Within r2SCAN+rVV10, CaBi2Se4 [R-3m] is found to have a hole mass (in the ab plane) of 0.49 m_e and a hole mass (along c) of 1.1 m_e.

Bi2MoO6 [I-42m] was studied in DFT (r2SCAN), where its hole mass (in the ab plane) equals 3.9 m_e and its hole mass (along c) equals 41 m_e.

Within DFT (r2SCAN), K2TeF7 [C2/c] is found to have a hole mass (along b) of 6.0 m_e and a hole mass (at 2° from a) of 23 m_e.

Within DFT (r2SCAN), Ba2Pa2O7 [Imma] is found to have a hole mass (along a) of 0.91 m_e, a hole mass (along b) of 1.0 m_e and a hole mass (along c) of 1.6 m_e.

Within r2SCAN+U, Ni3(PO4)2 [P-1] is found to have a hole mass (at 16° from the normal to the ab plane) of 2.5 m_e, a hole mass (at 15° from b) of 4.6 m_e and a hole mass (at 18° from the normal to the bc plane) of 9.1 m_e.

LiMnSb [P4/nmm] was studied in DFT (r2SCAN), where its hole mass (in the ab plane) equals 0.56 m_e and its hole mass (along c) equals 3.2 m_e.

Within r2SCAN+rVV10, strontium trisulfide [Aea2] is found to have a hole mass (along a) of 0.66 m_e, a hole mass (along b) of 0.71 m_e and a hole mass (along c) of 0.95 m_e.

B-diniobium pentoxide [C2/c] was studied in DFT (r2SCAN), where its hole mass (along b) equals 1.9 m_e, its hole mass (at 3° from c) equals 4.5 m_e and its hole mass (at 3° from the normal to the bc plane) equals 8.0 m_e.

Within r2SCAN+rVV10, K3HBr2 [P-3m1] is found to have a hole mass (in the ab plane) of 4.6 m_e.

CoRuF5 [C2/c] was studied in r2SCAN+U, where its hole mass (along c) equals 2.6 m_e.

Within DFT (r2SCAN), RaCa2(CO3)2F2 [Cmcm] is found to have a hole mass (along c) of 1.9 m_e, a hole mass (along a) of 11 m_e and a hole mass (along b) of 14 m_e.

Within DFT (r2SCAN), Cs2TiPo3O12 [R-3m] is found to have a hole mass (in the ab plane) of 6.9 m_e and a hole mass (along c) of 3.3 m_e.

Within DFT (r2SCAN), CsTl(SO4)2 [P-3] is found to have a hole mass (in the ab plane) of 6.4 m_e and a hole mass (along c) of 4.5 m_e.

Within r2SCAN+U, SrCr2PaO8 [I-4m2] is found to have a hole mass (in the ab plane) of 6.9 m_e and a hole mass (along c) of 2.0 m_e.

Within r2SCAN+rVV10, C12H18MoN6O3 [R-3] is found to have a hole mass (in the ab plane) of 19 m_e and a hole mass (along c) of 26 m_e.

PdTeO3 [C2/m] was studied in r2SCAN+rVV10, where its hole mass (at 5° from a) equals 0.60 m_e, its hole mass (along b) equals 3.4 m_e and its hole mass (at 5° from the normal to the ab plane) equals 11 m_e.